r2SCAN gives intermetallic HfCo5 (P6/mmm) a R(450 nm) of 60 %, a R(550 nm) of 59 %, a R(633 nm) of 59 % and a R(650 nm) of 59 %.

r2SCAN predicts that intermetallic CaAgAu (Imm2) has a R(450 nm) of 64 %, a R(550 nm) of 70 %, a R(633 nm) of 65 % and a R(650 nm) of 62 %.